Simulation summary

## Hf$_2$RuSi$_2$ (100) (P4/mbm), film 9.4 angstroms in thickness
GGA-PBEsol results
WF: 4.17 eV

## BaCuP2O7 (P-1)
r2SCAN+D3(BJ) results
calculated electronic gap between occupied and empty levels: 1.480 eV

## LaAgInGa (F$\bar{4}$3m)
MACE-MPA-0 (machine-learned potential) results
G$_{VRH}$: 13.53 GPa
Young's modulus E in the Hill approximation: 37.60 GPa
elastic modulus C$_{11}$: 79.88 GPa
elastic modulus C$_{12}$: 45.11 GPa
elastic modulus C$_{44}$: 11.43 GPa
ν (Hill average): 0.390

## MgTiN$_2$ (11$\bar{2}$0) (R$\bar{3}$m), film 13.5 angstroms in thickness
HSE results
mean nearest-neighbor separation: 2.016 Å
vertical distance between the film's topmost and bottommost nuclei: 11.98 Å
separation of the closest pair of atoms: 1.896 Å

## orthorhombic ordered In₀.₂Ga₀.₂Al₀.₆Sb (Imm2, orthorhombic)
r2SCAN+SOC results
calculated E$_g$^dir: 0.772 eV

## WMo$_2$Si$_6$ (Fmmm)
r2SCAN+SOC results
electronic density of states near the Fermi level (within about 0.2 eV): 0.067 states/eV per atom

## KNa2VSe4, (100) film, about 11 Å thick (on the ordered crystal's own axes), with Te for the outermost Se
HSE results
calculated band gap: 1.50 eV

## BaCaCoWO$_6$ (F$\bar{4}$3m)
r²SCAN results
E$_{form}$: -2.55 eV atom⁻¹

## Ta$_3$Ru$_2$Al (110) (P4/mmm), film 4.2 angstroms in thickness
HSE results
WF: 4.39 eV

## Ti$_4$Nb$_2$CN$_5$ (C2/m)
GGA-PBEsol results
incompressibility: 306 GPa

## MnFe$_2$Ni (110) (P4mm), film 3.4 angstroms in thickness
PBEsol+SOC results
WF: 4.59 eV

## Sc2ZnGa (P4/mmm), Sn substituting for Ga, 1 in 8
SOGGA results
electronic density of states near the Fermi level (within about 0.4 eV): 0.639 states/eV per atom

## Pd$_4$Au$_4$Ag (I4/mmm)
EAM (force field) results
V/N: 15.9 Å3/atom

## HfV6P4 (P-6m2), neutral V-on-P antisite (9-fold site), 33-atom cell, from the pure elements
MS0 results
remark: doubtful: it includes the strain energy of another functional's geometry
ΔE$_f$: 4.20 eV

## Ag2S (P212121), (100) surface, 8.8 Å film
r2SCAN+D3(BJ) results
remark: doubtful: it includes the strain energy of another functional's geometry
surface formation energy: 0.50 J/m^2

## K$_2$SrZn$_2$S$_4$ (C2/m)
r2SCAN+D3(BJ)-ATM results
CBM effective mass: 0.31 m0

## Ti4CrAlN2 (P-6m2)
HISS results
maximum local spin moment: 3.696 μB

## ScZrTe (101) (P4/nmm), film 10.9 angstroms in thickness
r²SCAN results
mean nearest-neighbor separation: 2.912 Å
vertical distance between the film's topmost and bottommost nuclei: 9.530 Å
separation of the closest pair of atoms: 2.833 Å

## Nb$_8$Co (100) (I4/mmm), film 14.4 angstroms in thickness
r²SCAN results
magnetic moment per atom: 0.16 Bohr magnetons per atom

## Ag$_2$ClBr (110) (I$\bar{4}$2d), film 8.5 angstroms in thickness
GGA-PBEsol results
ionisation energy: 6.39 eV

## PbTi$_2$SnO$_6$ (Amm2), neutral interstitial Sn (Sn$_\text{i}$), 30-atom cell, chemical potentials of the pure elements
N12 results
remark: doubtful: it includes the strain energy of another functional's geometry
ΔE$_f$: 5.28 eV

## In$_2$SnTeO$_8$ (010) (Cmmm), film 3.5 angstroms in thickness
GGA-PBEsol results
ionisation energy: 6.60 eV

## Ti$_3$Fe$_2$Ga (110) (P4/mmm), film 8.2 angstroms in thickness
mBEEF results
electronic density of states near the Fermi level (within about 0.2 eV): 0.602 states/eV per atom

## PdZnF$_6$ (11$\bar{2}$0) (R$\bar{3}$), film 12.5 angstroms in thickness
GGA-PBEsol results
surface formation energy: 0.68 J/m^2